formula & case & theory & remark & ²H quadrupole coupling constant C_Q [MHz] & electric field gradient asymmetry parameter \\
\hline
InGaZnO$_{4}$ (amorphous) & H atom (neighbours In at 1.87 Å (which has 5 O), Ga at 1.87 Å (4 O); nearest O at 2.49 and 2.68 Å) at interstitial H (charge -1; as H on metal; nearest metals Ga at 1.9 Å, In at 1.9 Å, Ga at 3.2 Å, Ga at 3.2 Å and Ga at 3.4 Å) & r2SCAN meta-GGA & such values missed their lab check, which had only other elements; a learned potential made the glass; usually not the lowest form at this charge; includes a lasting rearrangement of the glass & 0.052 & 0.23 \\
a-InGaZnO (In:Ga:Zn = 2:2:1) & H atom (neighbours In at 1.75 Å (which has 4 O); nearest O at 2.50 and 2.70 Å) at interstitial H (charge -1; as H on metal; nearest metals In at 1.8 Å, Ga at 2.7 Å, In at 2.9 Å, Ga at 3.3 Å and Ga at 3.7 Å) & HSE06 on r2SCAN geometries & such values missed their lab check, which had only other elements; a learned potential made the glass; usually not the lowest form at this charge; includes a lasting rearrangement of the glass & 0.056 & 0.05 \\
amorphous indium-gallium oxide (3:1 In:Ga) & H atom (of a hydroxyl; nearest O at 0.970 and 2.40 Å; its O has In at 2.08 Å (which has 5 O), In at 2.19 Å (6 O)) at interstitial H (charge +1; as a hydroxyl; nearest metals In at 2.6 Å, In at 2.6 Å, Ga at 2.8 Å, In at 2.8 Å and In at 3.2 Å) & r2SCAN meta-GGA & such values missed their lab check, which had only other elements; a learned potential made the glass; includes a lasting rearrangement of the glass & 0.288 & 0.02 \\
a-InGaZnO (In:Ga:Zn = 2:1:2) & H atom (of a hydroxyl; nearest O at 0.969 and 2.67 Å; its O has In at 2.16 Å (which has 6 O), In at 2.31 Å (6 O)) at interstitial H (charge +1; as a hydroxyl; nearest metals In at 2.6 Å, In at 2.7 Å, Zn at 2.7 Å, Zn at 2.8 Å and Zn at 3.0 Å) & r2SCAN meta-GGA & such values missed their lab check, which had only other elements; a learned potential made the glass & 0.299 & 0.02 \\
amorphous indium-zinc oxide (2:1 In:Zn) & H atom (of a hydroxyl; nearest O at 0.984 and 1.73 Å; its O has Zn at 1.96 Å (which has 4 O), In at 2.30 Å (5 O), In at 2.49 Å (7 O)) at interstitial H (charge -1; as a hydroxyl; nearest metals In at 2.3 Å, Zn at 2.3 Å, In at 2.4 Å, In at 2.5 Å and In at 2.9 Å) & HSE06 on r2SCAN geometries & such values missed their lab check, which had only other elements; a learned potential made the glass; it may ionize in a larger cell; metals trap two of the electrons, and in HSE06 such forms are almost never as stable as charge +1; includes a lasting rearrangement of the glass & 0.231 & 0.05 \\
a-InGaZnO (In:Ga:Zn = 3:1:1) & H atom (neighbours Ga at 1.86 Å (which has 4 O), In at 2.29 Å (5 O); nearest O at 2.54 and 2.61 Å) at an O vacancy holding one H (charge +1; as H on metal; the missing O was bonded to 3 In and 1 Ga; nearest metals Ga at 2.0 Å, In at 2.3 Å, In at 2.4 Å, In at 2.5 Å and In at 2.9 Å) & r2SCAN meta-GGA & such values missed their lab check, which had only other elements; a learned potential made the glass & 0.016 & 0.32 \\
a-InGaZnO (In:Ga:Zn = 2:3:1) & H atom (of a hydroxyl; nearest O at 0.979 and 1.96 Å; its O has Ga at 1.91 Å (which has 5 O), In at 2.16 Å (6 O)) at interstitial H (charge +1; as a hydroxyl; nearest metals Ga at 2.4 Å, Ga at 2.7 Å, In at 2.7 Å, Zn at 2.8 Å and Ga at 2.9 Å) & r2SCAN meta-GGA & such values missed their lab check, which had only other elements; a learned potential made the glass & 0.252 & 0.09 \\
amorphous In-Ga-Zn oxide (In:Ga:Zn = 1:3:2) & H atom (neighbours Ga at 1.55 Å (which has 3 O); nearest O at 2.48 and 2.64 Å) at an O vacancy holding one H (charge -1; as H on metal; the missing O was bonded to 3 Ga; nearest metals Ga at 1.4 Å, In at 2.1 Å, Zn at 2.4 Å, Ga at 3.3 Å and Ga at 3.4 Å) & HSE06 on r2SCAN geometries & such values missed their lab check, which had only other elements; a learned potential made the glass; metals trap two of the electrons, and in HSE06 such forms are almost never as stable as charge +1 & 0.075 & 0.09 \\
amorphous indium-zinc oxide (1:3 In:Zn) & H atom (of a hydroxyl; nearest O at 1.011 and 1.59 Å; its O has Zn at 1.97 Å (which has 5 O), In at 2.10 Å (6 O)) at interstitial H (charge +1; as a hydroxyl; nearest metals Zn at 2.3 Å, In at 2.5 Å, Zn at 2.7 Å, Zn at 2.7 Å and Zn at 2.8 Å) & r2SCAN meta-GGA & such values missed their lab check, which had only other elements; a learned potential made the glass; includes a lasting rearrangement of the glass & 0.168 & 0.06 \\
amorphous indium-zinc oxide (5:1 In:Zn) & H atom (neighbours In at 1.87 Å (which has 5 O), In at 1.92 Å (4 O); nearest O at 2.61 and 2.65 Å) at interstitial H (charge -1; as H on metal; nearest metals In at 1.9 Å, In at 1.9 Å, Zn at 2.8 Å, Zn at 2.9 Å and In at 3.1 Å) & HSE06 on r2SCAN geometries & such values missed their lab check, which had only other elements; a learned potential made the glass; usually not the lowest form at this charge; includes a lasting rearrangement of the glass & 0.074 & 0.03 \\
amorphous In-Ga-Zn oxide (In:Ga:Zn = 4:2:3) & H atom (of a hydroxyl; nearest O at 1.010 and 1.66 Å; its O has Ga at 1.93 Å (which has 4 O), In at 2.28 Å (6 O)) at interstitial H (charge +1; as a hydroxyl; nearest metals Ga at 2.4 Å, In at 2.7 Å, Ga at 2.8 Å, In at 2.8 Å and In at 2.8 Å) & HSE06 on r2SCAN geometries & such values missed their lab check, which had only other elements; a learned potential made the glass & 0.171 & 0.05 \\
amorphous indium-gallium oxide (2:1 In:Ga) & H atom (neighbours In at 1.87 Å (which has 5 O), In at 1.99 Å (5 O), In at 2.43 Å (5 O); nearest O at 2.40 and 2.42 Å) at interstitial H (charge -1; as H on metal; nearest metals In at 1.9 Å, In at 2.0 Å, In at 2.4 Å, Ga at 2.7 Å and Ga at 3.2 Å) & HSE06 on r2SCAN geometries & such values missed their lab check, which had only other elements; a learned potential made the glass; usually not the lowest form at this charge & 0.045 & 0.43 \\
amorphous In-Ga-Zn oxide (In:Ga:Zn = 1:1:2) & H atom (of a hydroxyl; nearest O at 1.018 and 1.58 Å; its O has Zn at 2.13 Å (which has 4 O), In at 2.17 Å (5 O), In at 2.39 Å (5 O)) at interstitial H (charge +1; as a hydroxyl; nearest metals In at 2.5 Å, Zn at 2.5 Å, In at 2.7 Å, In at 2.7 Å and Zn at 2.7 Å) & LAK on r2SCAN geometries & such values missed their lab check, which had only other elements; a learned potential made the glass & 0.151 & 0.06 \\
amorphous indium-gallium oxide (1:2 In:Ga) & H atom (of a hydroxyl; nearest O at 0.972 and 2.10 Å; its O has Ga at 1.95 Å (which has 5 O), In at 2.29 Å (5 O)) at interstitial H (charge -1; as a hydroxyl; nearest metals Ga at 2.4 Å, In at 2.5 Å, In at 2.8 Å, Ga at 2.9 Å and Ga at 3.0 Å) & r2SCAN meta-GGA & such values missed their lab check, which had only other elements; a learned potential made the glass; it may ionize in a larger cell; metals trap two of the electrons, and in HSE06 such forms are almost never as stable as charge +1 & 0.277 & 0.04 \\
a-InGaZnO (In:Ga:Zn = 1:4:1) & H atom (neighbours Ga at 1.57 Å (which has 4 O); nearest O at 2.56 and 2.74 Å; H at 2.10 Å) at an O vacancy holding two H (charge 0; as two H on metals; the missing O was bonded to 1 In and 2 Ga; nearest metals Ga at 2.1 Å, Ga at 2.4 Å, In at 2.5 Å, Ga at 2.9 Å and Ga at 3.3 Å) & HSE06 on r2SCAN geometries & such values missed their lab check, which had only other elements; a learned potential made the glass & 0.070 & 0.08 \\
a-InGaZnO (In:Ga:Zn = 5:1:6) & H atom (neighbours Zn at 1.66 Å (which has 3 O), Zn at 1.72 Å (3 O); nearest O at 2.71 and 2.72 Å) at interstitial H (charge -1; as H on metal; nearest metals Zn at 1.7 Å, Zn at 1.7 Å, Ga at 2.8 Å, Zn at 3.0 Å and In at 3.1 Å) & LAK on r2SCAN geometries & such values missed their lab check, which had only other elements; a learned potential made the glass; usually not the lowest form at this charge & 0.060 & 0.38 \\